a regular C-C bond with added H and OH near the interface of SiO2 on the polar faces of 4H-SiC (model 4) (1.1 Å into the 4H-SiC from interface 1, the Si face, (0001), of 4H-SiC against SiO2) was studied in HISS (remark: one site in one model; a lower structure may be missing; not checked against measurements), where its binding energy (positive if bound) relative to a free H atom and a free OH radical (charge 0 before and after) equals 3.21 eV.